## CaY3(11-20) surface (P-6m2, hexagonal), d_slab = 7.2 Å
DFT-PBEsol results
near-Fermi-level density of states (DOS, window half-width ≈ 0.2 eV): 1.958 states/eV per atom